Simulation summary

triclinic Ge4SeS3 in P-1, Ru substitutional on Ge, an ordered alloy, on the 2i site with 3 S neighbours at a mean 2.44 Å by HSE (remark: a charge may not be stable) => zero-phonon line for hole capture in charge state -1 1.17 eV, Franck-Condon shift dFC for capture of a hole by a center of charge -1 0.46 eV, mean phonon energy Eph for capture of a hole by the -1 charge state 20 meV, lower bound on the Huang–Rhys factor S for hole capture in charge state -1 23.0, classical NMP hole-capture barrier (initial charge state -1) 0.27 eV, luminescence band maximum for radiative capture of a hole by the defect with charge -1 0.71 eV
2H-MoSe2, Mn substitutional on Mo by r2SCAN+rVV10 with HSE06 band edges (remark: this method missed its lab check on levels) => zero-phonon line for hole capture in charge state -1 0.85 eV, Franck-Condon shift dFC for capture of a hole by a center of charge -1 0.04 eV, full width at half maximum of the emission band at 300 K for hole capture at charge -1 0.11 eV
cubic In4AsP3 in P-43m, interstitial Pt atom, an ordered alloy by r2SCAN+rVV10 with HSE06 band edges (remark: a lower state may be missing) => ZPL position for electron capture by a center of charge +1 0.79 eV, reorganization energy for electron capture by the q = +1 defect 0.18 eV, average phonon energy for electron capture in charge state +1 27 meV, lower-bound estimate of the Huang–Rhys parameter S for electron trapping in charge state +1 6.5, classical CC-diagram barrier to nonradiative electron trapping by a defect of charge +1 0.54 eV, photoluminescence linewidth at 300 K for recombination of a conduction-band electron with the defect in charge state +1 0.23 eV
antiferroelectric ZrPbO3, interstitial Ag atom by r2SCAN with HSE06 band edges (remark: a lower state may be missing; the carriers may be the host's own) => zero-phonon line for hole capture in charge state -1 3.01 eV, Franck-Condon shift dFC for capture of a hole by a center of charge -1 0.76 eV, mean phonon energy Eph for capture of a hole by the -1 charge state 47 meV, lower bound on the Huang–Rhys factor S for hole capture in charge state -1 16.3, classical NMP hole-capture barrier (initial charge state -1) 1.65 eV, full width at half maximum of the emission band at 300 K for hole capture at charge -1 0.53 eV
α-As2Se3, interstitial Ar atom by r2SCAN+rVV10 with HSE06 band edges (remark: the carriers may be the host's own; a lower state may be missing) => zero-phonon line for hole capture in charge state -2 1.34 eV, Franck-Condon shift dFC for capture of a hole by a center of charge -2 0.41 eV, mean phonon energy Eph for capture of a hole by the -2 charge state 11 meV, lower bound on the Huang–Rhys factor S for hole capture in charge state -2 38.8, classical NMP hole-capture barrier (initial charge state -2) 0.54 eV, full width at half maximum of the emission band at 300 K for hole capture at charge -2 0.34 eV
InAlP2 in P-4m2, interstitial Co by HSE (remark: a lower state may be missing; this method missed its lab check on levels) => zero-phonon line for hole capture in charge state 0 1.90 eV, Franck-Condon shift dFC for capture of a hole by a center of charge 0 0.29 eV, mean phonon energy Eph for capture of a hole by the 0 charge state 30 meV, lower bound on the Huang–Rhys factor S for hole capture in charge state 0 9.5, classical NMP hole-capture barrier (initial charge state 0) 2.25 eV, luminescence band maximum for radiative capture of a hole by the defect with charge 0 1.61 eV
tetragonal TiPbO3, Pt substitutional on Pb by HSE => ZPL position for electron capture by a center of charge +1 2.89 eV, reorganization energy for electron capture by the q = +1 defect 0.98 eV, average phonon energy for electron capture in charge state +1 71 meV, lower-bound estimate of the Huang–Rhys parameter S for electron trapping in charge state +1 13.9, classical CC-diagram barrier to nonradiative electron trapping by a defect of charge +1 0.93 eV, photoluminescence peak energy for radiative recombination of a conduction-band electron with the defect in charge state +1 1.91 eV
CuAu-ordered AlGaAs2, interstitial Fe atom, an ordered alloy by r2SCAN with HSE06 band edges (remark: a lower state may be missing) => zero-phonon line for hole capture in charge state 0 1.16 eV, Franck-Condon shift dFC for capture of a hole by a center of charge 0 0.25 eV, mean phonon energy Eph for capture of a hole by the 0 charge state 26 meV, lower bound on the Huang–Rhys factor S for hole capture in charge state 0 9.8, classical NMP hole-capture barrier (initial charge state 0) 0.82 eV, full width at half maximum of the emission band at 300 K for hole capture at charge 0 0.28 eV
cubic Zn4SeS3 in P-43m, Ta substitutional on Zn, an ordered alloy by DD-RSH-CAM => ZPL position for electron capture by a center of charge +2 2.28 eV, reorganization energy for electron capture by the q = +2 defect 0.35 eV, average phonon energy for electron capture in charge state +2 35 meV, lower-bound estimate of the Huang–Rhys parameter S for electron trapping in charge state +2 9.9, classical CC-diagram barrier to nonradiative electron trapping by a defect of charge +2 2.66 eV, photoluminescence peak energy for radiative recombination of a conduction-band electron with the defect in charge state +2 1.93 eV
monoclinic Al7BN8 in Cm, Si substitutional on N, an ordered alloy, on the 2a site with 1 B + 3 Al neighbours at a mean 1.83 Å by r2SCAN with HSE06 band edges (remark: this method missed its lab check on levels) => zero-phonon line for hole capture in charge state -1 3.25 eV, Franck-Condon shift dFC for capture of a hole by a center of charge -1 0.63 eV, mean phonon energy Eph for capture of a hole by the -1 charge state 84 meV, lower bound on the Huang–Rhys factor S for hole capture in charge state -1 7.5, classical NMP hole-capture barrier (initial charge state -1) 2.70 eV, full width at half maximum of the emission band at 300 K for hole capture at charge -1 0.56 eV
monoclinic Al7GaN8 in Cm, Ir substitutional on Al, an ordered alloy, on the 4b site with 4 N neighbours at a mean 1.89 Å by r2SCAN with HSE06 band edges => ZPL position for electron capture by a center of charge +1 2.89 eV, reorganization energy for electron capture by the q = +1 defect 0.62 eV, average phonon energy for electron capture in charge state +1 85 meV, lower-bound estimate of the Huang–Rhys parameter S for electron trapping in charge state +1 7.3, classical CC-diagram barrier to nonradiative electron trapping by a defect of charge +1 2.08 eV, photoluminescence linewidth at 300 K for recombination of a conduction-band electron with the defect in charge state +1 0.56 eV
tetragonal AlGaSb2 in P-4m2, K substitutional on Ga, an ordered alloy by r2SCAN+rVV10 with HSE06 band edges => ZPL position for electron capture by a center of charge -1 0.66 eV, reorganization energy for electron capture by the q = -1 defect 0.24 eV, average phonon energy for electron capture in charge state -1 12 meV, classical CC-diagram barrier to nonradiative electron trapping by a defect of charge -1 0.18 eV, photoluminescence linewidth at 300 K for recombination of a conduction-band electron with the defect in charge state -1 0.27 eV